Computed values

Y8Te3 in R-3m, on the lattice of Y8Se3 | r2SCAN | mean nearest-neighbor separation 3.146 Å | ⟨d⟩ from the Te site to its 6 NNs 2.991 Å
BaLaFeNbO6 in Cm | r2SCAN | net magnetization 0.40 μB per atom
MgRu2CoC in P4/mmm | MS-B86bl | theoretical electronic band gap 0.00 eV
CoPt5Zn4 in P4/mmm, +1% biaxial (001) strain at constant perpendicular cell length | PBEsol+DMFT | largest paramagnetic-state d-shell local moment at long times 1.881 μB | largest instantaneous d-electron local moment 2.007 μB
CoRuAl in P3m1, in the unit cell of CoAgAl | PET-OMat-S (machine-learned potential) | single-crystal elastic constant C44 46.05 GPa | isotropic Poisson ratio (VRH) 0.276 | longitudinal sound speed in the polycrystalline material 4.897 km s⁻¹ | speed of sound (shear waves, polycrystal) 2.723 km s⁻¹ | θD from the mean sound velocity 367.6 K
Sr2SnBr8 in C2/m | DD-r2SCANH | theoretical electronic band gap 2.85 eV
TiTaNbCo in F-43m | HSE06 (remark: doubtful: a missing or small moment may come from starting with too little spin, or none; without LO-TO splitting) | top zone-centre optical mode 255 cm^-1
Bi3As5Te6 in Pm, (001) in-plane biaxial strain of +1% | MACE-MPA-0+D3(BJ) (machine-learned potential) | volume 28.6 Å3/atom
CaPtO3 in P6_322 | LDA (remark: doubtful: it includes the strain energy of another functional's geometry) | formation energy -1.89 eV atom⁻¹
Rb5AuO2Se in P4/mmm | DD-PBE0 | theoretical electronic band gap 3.52 eV
Sr2Pt6Si in C2/m | HSE06 | volume 18.5 Å3/atom
CsBaTeF in P4/nmm | PBEsol | formation energy -2.12 eV atom⁻¹
Pb3H4Br2 in P-3m1 | PBEsol (remark: doubtful: two programs disagree under PBEsol) | isotropic Poisson ratio (VRH) 0.267
BaSrCaFeO6 in F-43m | HSE06 | theoretical electronic band gap 0.00 eV
spinel CdIn2O4 in Fd-3m, at 4 GPa | B1WC | theoretical electronic band gap 2.41 eV
KNiCl3 (potassium nickel trichloride) in Pm-3m | LAK (remark: not the ground state; doubtful) | density of electronic states g(E) within roughly 0.2 eV on either side of the Fermi level 0.334 states/eV per atom
Nb6AlGaC2 in Amm2, (010) in-plane biaxial strain of +2% | PBEsol | volume 14.9 Å3/atom
Cu2MnSiS3Se in Cm | r2SCAN | formation energy -0.67 eV atom⁻¹
Rb2NaTa3S9 in P-3m1 | AM05 | density of electronic states g(E) within roughly 0.4 eV on either side of the Fermi level 0.324 states/eV per atom
Sc2InS in R3m, +1.12% shear strain between [0001] and [1-100] | PBEsol | density of electronic states g(E) within roughly 0.2 eV on either side of the Fermi level 0.547 states/eV per atom | mean Fermi velocity ⟨vF⟩ 3.601 10⁵ m/s | strain-induced change in total energy 0.434 meV/atom | shear component of the stress tensor 0.618 GPa
Mn2Ir3Zn in P4/mmm | PBEsol (remark: not the ground state) | volume 12.8 Å3/atom
Ru6Al5P in Immm | PET-OMat-S (machine-learned potential) | formation energy -0.65 eV atom⁻¹
Pt3NiSe8 in R-3m | r2SCAN+D3(BJ) | a-axis lattice constant 7.297 Å | unit cell dimension c 16.91 Å | crystallographic density Dx 8.152 g/cc | mean nearest-neighbor separation 2.446 Å
Ba4SnGe3O12 in P1 | r2SCAN0 | theoretical electronic band gap 5.74 eV
Ir2PtCu in P4/mmm | SevenNet-l3i5 (machine-learned potential) | formation energy 0.16 eV atom⁻¹
Be2Hg3Se2Te3 in R3m | PET-OMat-S (machine-learned potential) | volume 28.6 Å3/atom
LaCuSe3 in R-3c | PBEsol | volume 21.5 Å3/atom
H3CdSI3 in P1 | rev-vdW-DF2 | volume 28.7 Å3/atom
LaClAt2 in R3m | HSE06+D3 | single-crystal elastic constant C33 10.04 GPa | single-crystal elastic constant C44 3.57 GPa | isotropic Poisson ratio (VRH) 0.327
Sr2Ag2PSb in P-6m2, pressure: 1 GPa | N12 | density of electronic states g(E) within roughly 0.2 eV on either side of the Fermi level 0.052 states/eV per atom
Mn5Fe in Cmmm | r2SCAN (remark: doubtful: the run may have ended in a false, metastable or unconverged electronic or spin state) | crystallographic density Dx 6.153 g/cc
Mg2V3O8 in C2/m, +3% biaxial (001) strain at constant perpendicular cell length | r2SCAN | largest local spin magnetic moment μ_spin 0.998 μB | strain-induced change in total energy 17.73 meV/atom | avg. in-plane stress (+ = tension) 8.987 GPa